1. hexagonal La₂O₃, Co_La center, charge +3, spin 5/2, about Cs symmetry, nucleus: La with 7 O at 2.35 to 2.69 Å, 3.97 Å from the atom with the most spin, mean of 2 alike: HSE (remark: hardly checked against measurements for such a metal; a lower, rearranged state exists; the isotropic part lacks core polarization) ¹³⁹La Fermi contact hyperfine coupling 3.16 MHz, anisotropic ¹³⁹La hyperfine coupling constant b (A∥ = a + 2b) 0.92 MHz